compound	space group	system	functional	remark	result
Cd2MgS3	P3m1	neutral Mg vacancy, 24-atom cell	PBEsol+D3(BJ)	doubtful: the moment doesn't fit the electron count, so bands are partly filled on this k-mesh	net spin moment of the cell 1.452 μB; largest spin moment on one atom 0.237 μB
Hf$_{3}$SnO$_{8}$	Immm, No. 71	point defect Vac$_{Hf}$[0] (site 2 of 2), 24-atom cell	mBJ	doubtful	net spin moment of the cell 2 μB
willemite-II silicon nitride	-	point defect Vac$_{Si}$[0], 28-atom cell	PBEsol+D3(BJ)	-	net spin moment of the cell 4 μB; largest spin moment on one atom 0.236 μB
Th$_{2}$SiGeO$_{8}$	I$\bar{4}$m2, No. 119	point defect In$_{Ge}$, 1 in 4	r2SCAN+D3(BJ)-ATM	-	net spin moment of the cell 1 μB; largest spin moment on one atom 0.049 μB
SiGe$_{5}$N$_{8}$	Pm, No. 6	point defect Vac$_{N}$[0] (site 6 of 8), 28-atom cell	GGA-PBEsol	doubtful	net spin moment of the cell 0.167 μB; largest spin moment on one atom 0.019 μB
Ti$_{2}$CO$_{2}$	I$\bar{4}$m2, No. 119	point defect P$_{C}$, 1 in 5	PBE+D3(BJ)	doubtful	net spin moment of the cell 0.398 μB; largest spin moment on one atom 0.032 μB
Zr$_{3}$GeO$_{8}$	I$\bar{4}$2m, No. 121	vanadium substitutional on Zr (8-fold site), 1 in 6	GGA-PBE	-	net spin moment of the cell 1 μB; largest spin moment on one atom 1.024 μB
HfSnO$_{4}$	Cmmm, No. 65	point defect N$_{O}$ (next to 2 Hf and 1 Sn), under -0.8% of biaxial strain in the (010) plane ({110} on the underlying tetragonal axes), 12.5% N	GGA-PBEsol	-	net spin moment of the cell 1 μB; largest spin moment on one atom 0.522 μB
HfSSe	R3m, No. 160	point defect P$_{Se}$ (site 2 of 2), 1 in 8	GGA-PBEsol	doubtful	net spin moment of the cell 0.475 μB; largest spin moment on one atom 0.142 μB
Ge3Si3N8	Pm	C substituting for N (site 3 of 8), 1 in 16	GGA-PBE	-	net spin moment of the cell 0.999 μB; largest spin moment on one atom 0.353 μB
CdZnTe2	R3m	Mn substituting for Zn, 25% Mn	WC	-	net spin moment of the cell 5 μB; largest spin moment on one atom 4.244 μB
Ga4TeSe3	P3m1	Hg substituting for Ga (site 2 of 4), 1 in 16	DFT-LDA	doubtful	net spin moment of the cell 0.411 μB; largest spin moment on one atom 0.069 μB
SnGeSi$_{4}$N$_{8}$	Pm, No. 6	point defect Vac$_{N}$[0] (site 1 of 8), 28-atom cell	GGA-PBEsol	-	net spin moment of the cell 0.958 μB; largest spin moment on one atom 0.134 μB
LaYH$_{6}$O$_{6}$	P$\bar{6}$, No. 174	point defect Vac$_{H}$[0] (site 2 of 2), 28-atom cell	r2SCAN meta-GGA	-	net spin moment of the cell 1 μB; largest spin moment on one atom 0.696 μB
SnMgO$_{2}$	P2$_{1}$/m, No. 11	point defect Sb$_{Sn}$, 1 in 8	GGA-PBEsol	doubtful: the moment doesn't fit the electron count, so bands are partly filled on this k-mesh	net spin moment of the cell 0.555 μB; largest spin moment on one atom 0.024 μB
2H-molybdenum disulfide	P6$_{3}$/mmc, No. 194	point defect Vac$_{Mo}$[0], under +1% of biaxial strain in the (0001) plane, 24-atom cell	DFT-LDA	doubtful: the moment doesn't fit the electron count, so bands are partly filled on this k-mesh	net spin moment of the cell 1.792 μB; largest spin moment on one atom 0.247 μB
ZnGa2Se4	I-4	Ge substituting for Ga (site 2 of 2), under +3% of biaxial strain in the (001) plane, 10% Ge	PBEsol+D3	doubtful	net spin moment of the cell 0.246 μB; largest spin moment on one atom 0.030 μB
TiPtSi	F$\bar{4}$3m, No. 216	point defect Mn$_{Ti}$, 12.5% Mn	GGA-PBE	-	net spin moment of the cell 3 μB; largest spin moment on one atom 3.446 μB
Al2PAs	P3m1	neutral Al vacancy (next to 3 As and 1 P), 36-atom cell	r2SCAN meta-GGA	doubtful: the moment doesn't fit the electron count, so bands are partly filled on this k-mesh	net spin moment of the cell 1.221 μB; largest spin moment on one atom 0.269 μB
Na2TeO	P31m	N substituting for O (next to 3 Na and 1 Te), 11.1% N	GGA-PBE	doubtful: the moment doesn't fit the electron count, so bands are partly filled on this k-mesh	net spin moment of the cell 1.121 μB; largest spin moment on one atom 0.455 μB
MgZnAl4O8	P1	Sn substituting for Al (site 4 of 4), 1 in 8	GGA-PBE	doubtful	net spin moment of the cell 0.124 μB; largest spin moment on one atom 0.042 μB
Co2FeSi	Fm-3m	Ge substituting for Si, 12.5% Ge	GGA-PBE	-	net spin moment of the cell 44.82 μB; largest spin moment on one atom 2.838 μB
Li2TaNbO6	R3	neutral Li vacancy (site 2 of 2), 40-atom cell	PW91	-	net spin moment of the cell 1 μB; largest spin moment on one atom 0.067 μB
matlockite-type yttrium oxychloride	-	point defect Ba$_{Y}$, 1 in 8	GGA-PBEsol	doubtful	net spin moment of the cell 0.000 μB; largest spin moment on one atom 0.000 μB